Computed values

At the r2SCAN meta-GGA level, the Ta-W compound TaW3 in Fm-3m, #225 shows a ρ_calc of 18.65 g/cc, a signed distance to the hull of all other phases (positive above) of 6 meV/atom, a cohesive energy (E_coh) of 8.06 eV per atom and a density of states at the Fermi energy of 0.40 per eV per atom.
According to r2SCAN meta-GGA, the titanium vanadium carbide Ti2V3C5 in C2/m, #12 has a ρ_calc of 5.48 g/cc, a signed distance to the hull of all other phases (positive above) of 45 meV/atom, a cohesive energy (E_coh) of 6.86 eV per atom and a density of states at the Fermi energy of 0.44 per eV per atom.
At the r2SCAN meta-GGA level, Ba2AlGe2 in Ibam shows a ρ_calc of 4.61 g/cc, a signed distance to the hull of all other phases (positive above) of 37 meV/atom, a cohesive energy (E_coh) of 3.68 eV per atom and a density of states at the Fermi energy of 0.52 per eV per atom.
According to r2SCAN meta-GGA, Na3Sr3Cd in Imm2 has a ρ_calc of 2.50 g/cc, a signed distance to the hull of all other phases (positive above) of 78 meV/atom and a density of states at the Fermi energy of 0.76 per eV per atom.
According to r²SCAN+rVV10, the nickel palladium sulfide Ni2PdS4 in Imma, #74 has a ρ_calc of 5.28 g/cc, a signed distance to the hull of all other phases (positive above) of 49 meV/atom, a cohesive energy (E_coh) of 4.23 eV per atom and a density of states at the Fermi energy of 0.43 per eV per atom.
According to r2SCAN meta-GGA, the Sc-Rh-Ga compound ScRhGa3 in Pm-3m, #221 has a ρ_calc of 7.39 g/cc, a signed distance to the hull of all other phases (positive above) of 17 meV/atom, a cohesive energy (E_coh) of 4.32 eV per atom and a density of states at the Fermi energy of 0.40 per eV per atom.
According to r2SCAN meta-GGA, the magnesium tungsten oxide MgW3O9 in P-3m1, #164 has a ρ_calc of 7.11 g/cc, a signed distance to the hull of all other phases (positive above) of 175 meV/atom, a cohesive energy (E_coh) of 6.18 eV per atom and a density of states at the Fermi energy of 0.18 per eV per atom.
According to r2SCAN meta-GGA, PrZrN2 in R-3m has a ρ_calc of 7.50 g/cc, a signed distance to the hull of all other phases (positive above) of -9 meV/atom and a density of states at the Fermi energy of 0.25 per eV per atom.
Measurements on YF3 (Pnma) find a cohesive energy of 6.14 eV per atom (heats of formation). Measurements on YF3 (orthorhombic, Pnma) find a density of 5 g/cm³. At the r2SCAN meta-GGA level, YF3 in P-3c1 shows a ρ_calc of 5.28 g/cc, a signed distance to the hull of all other phases (positive above) of 27 meV/atom and a cohesive energy (E_coh) of 6.15 eV per atom.
At the r²SCAN+rVV10 level, Au2SiTe2Se in Imm2, #44 shows a ρ_calc of 7.68 g/cc, a signed distance to the hull of all other phases (positive above) of 203 meV/atom, a cohesive energy (E_coh) of 3.34 eV per atom and a density of states at the Fermi energy of 0.20 per eV per atom.
According to r2SCAN meta-GGA, the lithium silver oxide LiAg3O4 in P-1, #2 has a ρ_calc of 6.36 g/cc, a signed distance to the hull of all other phases (positive above) of 22 meV/atom, a cohesive energy (E_coh) of 3.20 eV per atom and a density of states at the Fermi energy of 0.27 per eV per atom.
At the r2SCAN meta-GGA level, the strontium tantalum oxide Sr3Ta5O15 in P4/mbm, #127 shows a ρ_calc of 7.63 g/cc, a signed distance to the hull of all other phases (positive above) of 32 meV/atom, a cohesive energy (E_coh) of 7.06 eV per atom and a density of states at the Fermi energy of 0.11 per eV per atom.
At the vdW-DF-cx level, the cesium magnesium phosphide CsMgP in P4/nmm, #129 shows a ρ_calc of 3.70 g/cc and a signed distance to the hull of all other phases (positive above) of -158 meV/atom.
According to r2SCAN meta-GGA, CuIn3P2S2 in Fmm2, #42 has a ρ_calc of 4.71 g/cc, a signed distance to the hull of all other phases (positive above) of 18 meV/atom and a cohesive energy (E_coh) of 3.46 eV per atom.
At the r2SCAN meta-GGA level, ordered Ga0.5Al0.5As0.5P0.5 in R3m, #160 shows a ρ_calc of 3.90 g/cc, a signed distance to the hull of all other phases (positive above) of 33 meV/atom and a cohesive energy (E_coh) of 3.74 eV per atom.
According to r2SCAN meta-GGA, the Ni-Rh compound Ni3Rh5 in Cmmm, #65 has a ρ_calc of 11.22 g/cc, a signed distance to the hull of all other phases (positive above) of 37 meV/atom, a cohesive energy (E_coh) of 5.11 eV per atom and a density of states at the Fermi energy of 1.16 per eV per atom.